Simulation summary

crystal & space group & system & theory & remark & result \\
\hline
B2 iron monoaluminide & - & - & hybrid DFT (HSE06) & - & magnetic moment 1.25 μB/atom \\
Mn₃BeTe₄ & P3m1 & - & DFT (r2SCAN) & not the ground state & formation energy -0.48 eV/atom \\
AlGaInBN₄ & I4̄ & - & DFT (r2SCAN) & - & highest zone-centre vibration of the computed cell 757.5 cm⁻¹ \\
CuPdSrGe₂ & I4̄m2 & at a pressure of 12 GPa & PET-OMAD-S (machine-learned potential) & - & lowest optical phonon at the zone centre (negative if imaginary) 76.27 cm⁻¹ \\